## an O vacancy near the interface of SiO2 on Si0.75Ge0.25(001) strained to Si, 5.7 Å into the amorphous SiO2 from interface 1, total charge 0, reaction: Si-Si + HF → Si-F + H-Si
r²SCAN + harmonic transition-state theory results
remark: one path at one site in one model; only H's modes are counted; no tunnelling; not checked against measurements
kr,H/kr,D at 125 °C: 2.7
kr,H/kr,D at 400 °C: 1.9

## silicon dangling bond with three oxygen back bonds near the interface between SiO₂ and Si(001) (model 3), 3.6 Å into the amorphous SiO2 from interface 2, total charge 0, reaction: Si• + H2S → Si-SH + H
r²SCAN + harmonic transition-state theory results
remark: one path at one site in one model; only H's modes are counted, with one too many at the saddle; no tunnelling; not checked against measurements
kr,H/kr,D at 125 °C: 0.9
kr,H/kr,D at 400 °C: 1.0

## Si_2O≡Si• center near the interface in model 2 of HfO₂/SiO₂ on Si(001), 0.5 Å into the Si from interface 1, the upper (001) face of Si against SiO2, total charge -1, reaction: Si-H + H in a bond of the channel → bare Si + H2
r²SCAN + harmonic transition-state theory results
remark: one path at one site in one model; the bonds that change differ from those named; an end point may not be fully relaxed; the products have a lower arrangement; only H's modes are counted; no tunnelling; the same calculation in HSE06 missed its lab check
kr,H/kr,D at 125 °C: 3.2
kr,H/kr,D at 400 °C: 2.5

## O-vacancy defect close to the Al₂O₃-on-InP(001) interface (InP termination: In), 0.1 Å into the amorphous Al2O3 from interface 1, the upper cation-terminated (001) face of InP against Al2O3, total charge +2, reaction: H in the O vacancy + H on a nearby anion → the vacancy + H2
r²SCAN + harmonic transition-state theory results
remark: one path at one site in one model; only H's modes are counted; no tunnelling; not checked against measurements
kr,H/kr,D at 125 °C: 2.1
kr,H/kr,D at 400 °C: 2.0

## a-La₂O₃/a-SiO₂ interface with a nearby oxygen vacancy, 1.2 Å into the amorphous SiO2 from interface 1, total charge +1, reaction: Si-H-Si → Si-Si + H on a nearby anion
r²SCAN + harmonic transition-state theory results
remark: one path at one site in one model; an end point may not be fully relaxed; the path dips below its end; the products have a lower arrangement; only H's modes are counted; no tunnelling; not checked against measurements
kr,H/kr,D at 125 °C: 3.4
kr,H/kr,D at 400 °C: 2.1